[r2SCAN+rVV10] Ti3Al(10-10) on top of AlSb(110): minimum distance across the interface d_min = 2.54 Å, interfacial dipole shift = -0.0683 eV
[r2SCAN+rVV10] P63/mmc La(0001) on Fm-3m LaP(100): minimum distance across the interface d_min = 2.89 Å, interfacial dipole shift = -0.0521 eV
[r2SCAN+rVV10] MnIr(110) on top of Nd2O2S(0001): minimum distance across the interface d_min = 1.98 Å, interfacial dipole shift = 1.66 eV
[r2SCAN+rVV10] YSb(100) on top of YF3(010): minimum distance across the interface d_min = 2.36 Å, interfacial dipole shift = 0.699 eV
[r2SCAN+rVV10] Pb(100) on top of BaTe2(112): minimum distance across the interface d_min = 3.07 Å, interfacial dipole shift = -0.00625 eV
[r2SCAN+rVV10] P-3m1 Sb2Te(0001) on P63/mmc SrCuAs(11-20): minimum distance across the interface d_min = 2.77 Å, interfacial dipole shift = 0.841 eV
[r2SCAN+rVV10] MoSi2(101) on top of CuScS2(11-20): minimum distance across the interface d_min = 2.21 Å, interfacial dipole shift = 0.914 eV
[r2SCAN+rVV10] TmTl(100) on top of PdP2O6(210): minimum distance across the interface d_min = 2.15 Å, interfacial dipole shift = -2.20 eV